With transition-state theory on optB88-vdW//r²SCAN+rVV10, we obtain for tris(dimethylamino)silane adsorbed on SiOCH model surface of methylated a-SiO$_{2}$ (2.8 Si-CH$_{3}$/nm², 1.4 OH/nm²) (1.45 nm² supercell) (remark: not checked against measurements; one patch of a glass that a learned potential made; the slab may have a lower form) an Arrhenius activation energy E$_{a}$,des for desorption of the intact molecule, T = 250 °C of 0.96 eV, a common logarithm of k$_{des}$ in s⁻¹ for the molecularly adsorbed species leaving intact at 150 °C of 7.1, a common logarithm of k$_{des}$ in s⁻¹ for the molecularly adsorbed species leaving intact at 250 °C of 9.3, a common logarithm of k$_{des}$ in s⁻¹ for the molecularly adsorbed species leaving intact at 350 °C of 10.7 and a common logarithm of k$_{des}$ in s⁻¹ for the molecularly adsorbed species leaving intact at 450 °C of 11.8.
Calculations on AlCl3 adsorbed on a full inhibitor layer of butanethiol (bound by BuSH → C4H9S* + ½ H2; 5.7 per nm²), less one molecule per cell, on bare Ru(0001) (1.57 nm² cell) with transition-state theory on rev-vdW-DF2//r²SCAN+rVV10 (remark: not checked against measurements; with estimated vibrations) yield an Arrhenius activation energy E$_{a}$,des for desorption of the intact molecule, T = 250 °C of 1.96 eV, a common logarithm of k$_{des}$ in s⁻¹ for the molecularly adsorbed species leaving intact at 150 °C of -6.3, a common logarithm of k$_{des}$ in s⁻¹ for the molecularly adsorbed species leaving intact at 250 °C of -1.9 and a common logarithm of k$_{des}$ in s⁻¹ for the molecularly adsorbed species leaving intact at 350 °C of 1.2.
Calculations on bis(ethylbenzene)molybdenum adsorbed on a full inhibitor layer of ethanol (bound by EtOH + OH* → C2H5O* + H2O; 5.4 per nm²), less one molecule per cell, on amorphous Al$_{2}$O$_{3}$ with 7.2 OH/nm² (1.11 nm² supercell) with transition-state theory on rev-vdW-DF2//r²SCAN+rVV10 (remark: not checked against measurements; crowded by its periodic images; one patch of a glass that a learned potential made; the slab has a lower form; with estimated vibrations) yield an Arrhenius activation energy E$_{a}$,des for desorption of the intact molecule, T = 250 °C of 0.73 eV, a common logarithm of k$_{des}$ in s⁻¹ for the molecularly adsorbed species leaving intact at 150 °C of 9.8, a common logarithm of k$_{des}$ in s⁻¹ for the molecularly adsorbed species leaving intact at 250 °C of 11.4 and a common logarithm of k$_{des}$ in s⁻¹ for the molecularly adsorbed species leaving intact at 350 °C of 12.6.
Calculations on MoF6 adsorbed on a full inhibitor layer of 3-hexyne (bound by hexyne → C6H9* + ½ H2; 3.4 per nm²), less one molecule per cell, on clean W(110) (1.48 nm² supercell) with transition-state theory on r²SCAN+rVV10 (remark: not checked against measurements; with estimated vibrations) yield an Arrhenius activation energy E$_{a}$,des for desorption of the intact molecule, T = 400 °C of 3.35 eV, a log₁₀ of the Arrhenius prefactor for desorption of the intact molecule, in s⁻¹, at 400 °C of 16.6, a common logarithm of k$_{des}$ in s⁻¹ for the molecularly adsorbed species leaving intact at 250 °C of -15.7, a common logarithm of k$_{des}$ in s⁻¹ for the molecularly adsorbed species leaving intact at 400 °C of -8.5 and a common logarithm of k$_{des}$ in s⁻¹ for the molecularly adsorbed species leaving intact at 550 °C of -3.9.
Calculations on bis(ethylcyclopentadienyl)ruthenium adsorbed on a full inhibitor layer of trimethoxy(propyl)silane (bound by Si(nPr)(OMe)3 → SiC5H13O2* + CH3O*; 1.7 per nm²), less one molecule per cell, on clean TiN(100) (1.78 nm² supercell) with transition-state theory on rev-vdW-DF2//r²SCAN+rVV10 (remark: not checked against measurements; its electronic state is in doubt; with estimated vibrations) yield an Arrhenius activation energy E$_{a}$,des for desorption of the intact molecule, T = 250 °C of 0.72 eV, a common logarithm of k$_{des}$ in s⁻¹ for the molecularly adsorbed species leaving intact at 150 °C of 9.7, a common logarithm of k$_{des}$ in s⁻¹ for the molecularly adsorbed species leaving intact at 250 °C of 11.3 and a common logarithm of k$_{des}$ in s⁻¹ for the molecularly adsorbed species leaving intact at 350 °C of 12.4.
With transition-state theory on ωB97M-V//r²SCAN+rVV10, we obtain for tricarbonyl(trimethylenemethane)ruthenium adsorbed on a full inhibitor layer of butanoic acid (bound by nPrCOOH + NH2* → C4H7O2* + NH3; 4.3 per nm²), less one molecule per cell, on a-Si$_{3}$N$_{4}$ slab terminated by NH$_{2}$ (4.3 nm⁻²) and NH (4.3 nm⁻²) (1.16 nm² supercell) (remark: not checked against measurements; one patch of a glass that a learned potential made; the slab has a lower form; with estimated vibrations) an Arrhenius activation energy E$_{a}$,des for desorption of the intact molecule, T = 250 °C of 0.54 eV, a common logarithm of k$_{des}$ in s⁻¹ for the molecularly adsorbed species leaving intact at 150 °C of 11.0 and a common logarithm of k$_{des}$ in s⁻¹ for the molecularly adsorbed species leaving intact at 250 °C of 12.3.
With transition-state theory on r²SCAN+rVV10, we obtain for bis(acetylacetonato)dioxomolybdenum adsorbed on a full inhibitor layer of acetylacetone (enol) (bound by Hacac → C5H7O2* + ½ H2; 3.3 per nm²), less one molecule per cell, on clean Mo(110) (1.54 nm² supercell) (remark: not checked against measurements; the inhibitors move aside, over an unknown barrier; with estimated vibrations) an Arrhenius activation energy E$_{a}$,des for desorption of the intact molecule, T = 250 °C of 3.06 eV, a log₁₀ of the Arrhenius prefactor for desorption of the intact molecule, in s⁻¹, at 250 °C of 22.2, a common logarithm of k$_{des}$ in s⁻¹ for the molecularly adsorbed species leaving intact at 150 °C of -14.2, a common logarithm of k$_{des}$ in s⁻¹ for the molecularly adsorbed species leaving intact at 250 °C of -7.2 and a common logarithm of k$_{des}$ in s⁻¹ for the molecularly adsorbed species leaving intact at 350 °C of -2.5.